{"formula": "TaN", "sg": "P-62m", "case": "Cd migration by the vacancy mechanism, on Ta's site, paired with a vacancy of Ta", "xc": "r²SCAN", "Bader charge on Cd in the most stable configuration [e]": 0.86, "Cd magnetic moment in the lowest-energy configuration [μB]": 0, "ground-state relaxation volume [Å³]": -3.1, "d_min(Cd-N) in the lowest-energy configuration [Å]": 2.50, "d_min(Cd-Ta) in the lowest-energy configuration [Å]": 3.03}
{"formula": "cubic tantalum carbide TaC", "sg": "Fm-3m", "case": "added Cd atom, C-site kick-out, with the displaced C kept in the cell", "xc": "r²SCAN", "QTAIM atomic charge q(Cd) [e]": -0.39, "local magnetic moment on Cd [μB]": 0, "Ω_rel [Å³]": 26.3, "shortest Cd-C interatomic distance [Å]": 2.09, "shortest Cd-Ta interatomic distance [Å]": 2.52}
{"formula": "3C-GaP", "case": "Cd on the Ga site adjacent to Te on the P site, charge 0, atom: Cd with 3 P at 2.46 Å and 1 Te at 2.78 Å, part of the defect", "xc": "r²SCAN", "ground-state Bader charge of Cd [e]": 0.55}
{"formula": "zinc-blende CdTe", "sg": "F-43m", "case": "I on Te's site next to a vacancy of Cd, charge -1, atom: Cd with 3 Te at 2.81 to 2.82 Å and 1 I at 2.98 Å, 3.0 Å from the defect", "xc": "r²SCAN", "ground-state Bader charge of Cd [e]": 0.63, "Bader charge difference Δq of Cd (defective minus pristine crystal) [e]": 0.03}
{"formula": "single Cd atom on free-standing ML 1T-SnS2 with a top-bottom S vacancy pair at the shortest possible separation", "case": "relaxed adsorption geometry", "xc": "r²SCAN+rVV10", "electrons lost by Cd according to Bader charge analysis [e]": 0.55, "Hirshfeld spin population of Cd, N↑ − N↓ [μB]": 0.00, "net magnetic moment (spin) [μB]": 0.0, "nearest-neighbor Cd–S distance [Å]": 2.63, "nearest-neighbor Cd–Sn distance [Å]": 2.90}